Computed values

Calculations on an atomically thin sheet of Al<sub>5</sub>GaTe<sub>3</sub>Se<sub>3</sub> with DFT (r2SCAN) (remark: doubtful) yield an ionization energy of 5.6 eV. Calculations on the (110) surface of IrPd in P4/mmm (7.8 Å film) with MACE-MPA-0 (machine-learned potential) yield a surface energy of 2.1 J/m2. Calculations on the (100) face of TiIrO<sub>4</sub> in Cmmm (12.8-Å-thick slab) with rev-vdW-DF2+U yield a near-Fermi-level density of states (DOS, window half-width ≈ 0.2 eV) of 0.482 states/eV per atom. Calculations on a Ge atom occupying an Al lattice site (site 2 of 2) in Al2GaInN4 in Pm, #6 (1/8 substitution) with PBEsol+D3 (remark: doubtful: it includes the strain energy of another functional's geometry) yield a substitutional energy of 3.5 eV. With PET-OMAD-S (machine-learned potential), we obtain for ordered Hf<sub>1.5</sub>Zr<sub>0.5</sub>Ga in Fmm2 a mean atomic volume of 19 Å3/atom. With DFT (PBE), we obtain for the (001) surface of NiCu4 in C2/m (5.4 Å film) a near-Fermi-level density of states (DOS, window half-width ≈ 0.2 eV) of 0.552 states/eV per atom. With DFT (PBEsol), we obtain for the (10-10) face of ordered W<sub>0.5</sub>Mo<sub>0.5</sub>C in P-3m1 (7.6-Å-thick slab) (remark: doubtful: it includes the strain energy of another functional's geometry) a surface energy of 2.7 J/m2. Calculations on the (010) face of SnPbSTe in Cm (6.6-Å-thick slab) with WC (remark: doubtful: it includes the strain energy of another functional's geometry) yield a surface energy of 0.4 J/m2. With RPBE, we obtain for Ge<sub>3</sub>As<sub>4</sub> in P-43m a mean atomic volume of 25 Å3/atom. With DFT (r2SCAN), we obtain for substitutional Al on the Si site (Al<sub>Si</sub>) (5-fold site) in LaIrSi<sub>3</sub> in I4mm (1 of 15 replaced) a lattice parameter a of 4.295 Å, a lattice parameter c of 9.905 Å, an average distance from the impurity site to the 5 nearest atoms of 2.633 Å and a relative variation of the volume per atom of 0.686 %. Calculations on Ga3Al2PSb3As in Cm with PET-OMat-S (machine-learned potential) yield a VRH shear modulus G of 32.99 GPa, a Young's modulus E in the Hill approximation of 82.11 GPa, a Γ-point frequency of the computational cell's topmost phonon branch of 388.4 cm-1, a mixing enthalpy with respect to Cm Ga<sub>3</sub>Al<sub>2</sub>PAs<sub>4</sub> and Cm Ga<sub>3</sub>Al<sub>2</sub>PSb<sub>4</sub> of 0.868 meV atom⁻¹, a Poisson's ratio from the Hill-averaged bulk and shear moduli of 0.244 and a Vickers hardness H<sub>V</sub> from an empirical formula of 4.981 GPa. With DFT (PBE), we obtain for a neutral Te vacancy (V<sub>Te</sub>) (next to 3 Sb and 3 Sn) in a sheet of SnBiSbTe<sub>4</sub> (28-atom supercell) an electron affinity of 4.2 eV.